Simulation summary

Q: What does RPBE on rescaled r²SCAN geometries give for the Ti-C pair (Ti on Ir's site and interstitial C) in Ir [Fm-3m] (108-site supercell) (remark: not checked against measurements; the interaction reaches far, so further shells and periodic images may matter; only an order of magnitude, with no vibrational entropy)?
A: The log₁₀ K_pair at 100 °C (dilute-limit equilibrium ratio of pair concentration to the product of isolated-solute concentrations, all per host atom) is 4.5 and the log₁₀ K_pair at 400 °C (dilute-limit equilibrium ratio of pair concentration to the product of isolated-solute concentrations, all per host atom) is 3.0.

Task: estimate the r²SCAN+rVV10 result for Zn/Hf co-substituted wurtzite AlN with cation-site fractions of 16.7% Zn and 16.7% Hf ((0001) film, equibiaxial strain 0%, one SQS realization, cell contents Al32Zn8Hf8N48) (remark: not checked against measurements).
Answer: a 3.214 angstrom and cell parameter c 5.054 angstrom

Q: What does hybrid DFT (HSE06) give for a N-on-O substitution (N(O)) in rutile tin dioxide (ground-state configuration in each charge state) (remark: the supercell may bias an open shell's anisotropy; not checked against measurements)?
A: The hydrostatic strain-induced shift in formation energy for charge state q = 0 at ΔV/V = -1.5% is 58 meV, the hydrostatic strain-induced shift in formation energy for charge state q = 0 at ΔV/V = +1.5% is -56 meV, the change in defect formation energy at -2% biaxial strain in the (001) plane for charge state 0 is 102 meV, the change in defect formation energy at +2% biaxial strain in the (001) plane for charge state 0 is -84 meV, the ΔE^f (q = 0, σ ∥ [100], ε = -1%) is 9 meV and the ΔE^f (q = 0, σ ∥ [100], ε = +1%) is -10 meV.

Task: estimate the ωB97M-V//ωB97X-D3(BJ) result for gaseous Ru(allyl)Br(CO)2⁺ (cation of: (allyl)bromodicarbonylruthenium).
Answer: 2S+1 (ground state) 2

Q: What does ωB97M-V/C-PCM//B3LYP-D4 with no outer waters and a literature proton hydration energy give for the deprotonation of [Ru(H2O)6]²⁺ in water to give [Ru(OH)(H2O)5]⁺ and H⁺ (remark: the same calculation in ωB97M-V/SMD missed its lab check)?
A: The acidity constant pK_a at 25 °C is 7.6.

Task: estimate the ωB97X-D3(BJ) result for the reactant complex of the gas-phase abstraction Ru(CH2CHCHCH2)(PhEt) + Cl → Ru(cyclo[C(CHCH3)CHCHCHCHCH])(CH2CHCHCH2) + HCl (doublet; PhEt: ethylbenzene).
Answer: interatomic distance R(C-H) for the bond cleaved during the reaction 1.10 angstrom, bond order (Mayer) of the C–H bond broken on going from reactants to products 0.93, d(Cl–H) for the bond formed by the reaction 3.05 angstrom and Mayer bond order of the Cl–H bond formed in the reaction 0.00

Q: What does PBEsol + dilute-defect thermodynamics give for Pd vacancy in Pd2Al3 [P-3m1] (remark: the same calculation in r2SCAN missed its lab check on diffusion in compounds)?
A: The effective defect formation energy E_f,eff from the local Arrhenius slope of concentration at 300 °C, stoichiometric compound is 0.97 eV, the apparent defect formation energy at 300 °C, 0.2 at.% excess Al is 0.60 eV and the apparent defect formation energy at 300 °C, 0.2 at.% excess Pd is 1.44 eV.

Task: estimate the scalar-relativistic CCSD(T) result for an isolated pair of neutral Be and Fe atoms (lowest electronic state found, spin-unrestricted) (remark: unlike r2SCAN's).
Answer: net number of unpaired electrons at 0.8 Å 0.00 and net number of unpaired electrons at 1.6 Å 4